formula & space group & theory & result \\
\hline
SmGdO$_2$S & P3m1 & r2SCAN meta-GGA & total magnetization excluding the 4f moments of samarium 0.00 μB per formula unit \\
CeSm$_2$YN$_4$ & P2/m & r2SCAN meta-GGA & total magnetization excluding the 4f moments of samarium 0.47 μB per formula unit; μ$_{0M}$ excluding Sm 4f moments 0.043 T; Fermi-level spin polarization in percent (Sm 4f moments excluded) 70 \\
SmGdV$_2$O$_8$ & I$\bar{4}$m2 & r2SCAN meta-GGA & total magnetization excluding the 4f moments of samarium 7 μB per formula unit; μ$_{0M}$ excluding Sm 4f moments 0.49 T \\